DFT results

Ba$_{8}$Sb$_{4}$OH$_{2}$ in I4/mmm, under biaxial strain of +2.4% in the (001) plane, other dimensions fixed by PBEsol -> mean distance to the nearest neighbour 2.936 Å, shortest distance from Sb to its first shell of neighbours 3.406 Å, longest distance from Sb to its first shell of neighbours 4.180 Å
TaTiSi4 in Amm2 by r2SCAN (remark: doubtful: it includes the strain energy of another functional's geometry) -> formation energy -0.40 eV per atom
ordered GaTe₀.₂₅Se₀.₂₅S₀.₅ in #40 by mBJ -> hole mass (harmonic mean over directions) 0.539 m_e
MoPtSe$_{4}$ in P2/m by rVV10 (remark: not the ground state) -> formation energy -0.23 eV per atom
Cs$_{2}$IBr in Fm$\bar{3}$m, -1.6% equibiaxial strain in (001) by PBE -> energy relative to the unstrained cell 2.060 meV/atom, mean in-plane stress, positive in tension -0.442 GPa
CsRbZrBr$_{3}$I$_{3}$ in C2 by PBE -> hole mass (harmonic mean over directions) 0.971 m_e
WTi$_{3}$Si$_{3}$Ge in Pm, +1.2% equibiaxial strain in (001) by PET-OMat-S (machine-learned potential) -> volume 15.4 Å³ per atom
HfZn in Pm$\bar{3}$m by optB88-vdW -> longitudinal speed of sound in a polycrystal 3.947 km/s, transverse speed of sound in a polycrystal 2.007 km/s, elastic Debye temperature 255.4 K